First-principles data

At the HSE12s level, the (010) surface of MnRh6Al5 in Cmmm (18.9 Å film) (remark: doubtful: it includes the strain energy of another functional's geometry) shows a surface energy of 2.31 J/m².
At the HSE03 level, the (010) surface plane of La$_8$CuSn$_2$ in P$\bar{1}$, triclinic (19.3 Å film) (remark: doubtful: it includes the strain energy of another functional's geometry) shows a surface energy of 0.88 J/m².